Within optB86b-vdW, an anti-aligned HfS2-on-H-MoTe2 bilayer in the AbA AcB registry (sites lettered from the bottom, anions in capitals, strained to a common lattice) (remark: not checked against measurements; rough, as the gap is nearly or fully closed; sensitive to the choice of valence shells) is found to have a total energy minus that of the AbA BaC stacking sequence of 66.87 meV per unit cell and a spacing of the atomic planes bounding the van der Waals gap of 3.769 Å.
a bilayer of PtSSe (S-Pt-Se from the bottom) on H-MoTe2 with its upper layer shifted 7/12 of the cell's long diagonal from AbA AcB stacking (sites lettered from the bottom, anions in capitals, strained to a common lattice, AbA BaC is at 1/3) was studied in r²SCAN+rVV10 (remark: not checked against measurements), where its total energy minus that of the AbA BaC stacking sequence equals 18.56 meV per unit cell, its spacing of the atomic planes bounding the van der Waals gap equals 3.258 Å and its electrostatic potential difference (vacuum above minus vacuum below) equals 379.1 mV.